Simulation summary

Compound & Space group & Theory & Remark & Result & measured \\
\hline
KTh2(PO4)3 & No. 15 & HSE & - & electronic permittivity 2.99; refractive index 1.73; birefringence 0.049; reflectance below the gap 0.072; electronic polarisability 23.1 Å³ per formula unit & - \\
Gd2O3 & Ia-3 & GGA-PBEsol & - & electronic permittivity 4.53; ionic permittivity 10.9; refractive index 2.13; birefringence 0.000; reflectance below the gap 0.130; electronic polarisability 9.92 Å³ per formula unit & electronic permittivity 4.41 (square of refractive index), refractive index 1.977 (C, at 589 nm) \\
SrNiF4 & No. 14 & r2SCAN+U and HSE06 & - & electronic permittivity 2.26; ionic permittivity 5.99; refractive index 1.50; birefringence 0.029; reflectance below the gap 0.040; electronic polarisability 5.76 Å³ per formula unit & - \\
BaSn2O3 & No. 63 & HSE & - & electronic permittivity 5.16; refractive index 2.27; birefringence 0.186; reflectance below the gap 0.151; electronic polarisability 17.3 Å³ per formula unit & - \\
Ba3GeO5 & No. 160 & r²SCAN & has imaginary modes & electronic permittivity 3.40; refractive index 1.84; birefringence 0.006; reflectance below the gap 0.088; electronic polarisability 18.4 Å³ per formula unit; highest polar longitudinal frequency 748 cm-1 & Ba3GeO5 (tetragonal): refractive index 1.9 (at 589 nm, least principal value) \\
K2Fe2O(AsO4)2 & No. 62 & r2SCAN+U and HSE06 & - & electronic permittivity 3.13; ionic permittivity 7.58; refractive index 1.77; birefringence 0.150; reflectance below the gap 0.077; electronic polarisability 21.9 Å³ per formula unit & - \\
LiSbF4 & No. 198 & r²SCAN & - & electronic permittivity 2.55; refractive index 1.60; birefringence 0.000; reflectance below the gap 0.053; electronic polarisability 6.52 Å³ per formula unit; highest polar longitudinal frequency 646 cm-1 & - \\
InAlF6 & R-3 & r²SCAN & - & electronic permittivity 2.10; ionic permittivity 3.20; refractive index 1.45; birefringence 0.006; reflectance below the gap 0.034; electronic polarisability 6.39 Å³ per formula unit & - \\
luzonite-type InGa3N4 & - & HSE & - & electronic permittivity 5.63; refractive index 2.37; birefringence 0.000; reflectance below the gap 0.166; electronic polarisability 14.3 Å³ per formula unit & - \\
cubic spinel CuIn5S8 & - & r²SCAN & - & electronic permittivity 7.49; ionic permittivity 5.73; refractive index 2.74; birefringence 0.000; reflectance below the gap 0.216; electronic polarisability 50.4 Å³ per formula unit & - \\
Y2MnSe4 & Fd-3m & r2SCAN+rVV10 and PBEsol+U & - & electronic permittivity 7.01; ionic permittivity 6.70; refractive index 2.65; birefringence 0.000; reflectance below the gap 0.204; electronic polarisability 30.5 Å³ per formula unit & - \\
3R delafossite YCuO2 & - & HSE & - & electronic permittivity 4.08; refractive index 2.02; birefringence 0.136; reflectance below the gap 0.114; electronic polarisability 7.40 Å³ per formula unit & - \\